DFT results

Formula, System, Method, Average Y–O distance to the hydroxo ligands [angstrom], Y–water bond distance (avg.) [angstrom], Average number of H-bonds donated to outer-shell waters, Average number of solute–outer water hydrogen bonds with the solute as acceptor
aqueous [Y(OH)4(H2O)2]⁻, "octahedral, singlet", B3LYP-D4/C-PCM with 12 explicit outer waters, 2.251, 2.458, 6, 8